crystal; symmetry; case; method; result
CoNi3Si8; Cmmm; substitutional Ge on the Si site (next to 2 Co, 2 Ni and 6 Si), 12.5% Ge-doped; AM05; D(E) averaged from about 0.4 eV below to about 0.4 eV above E_F 0.223 states/eV per atom
Al2PSb; R3m; neutral interstitial F, 28 atoms per supercell; r2SCAN+D4; "theoretical largest E_g near the Fermi energy 0.904 eV; theoretical HOMO-LUMO gap 0.000 eV"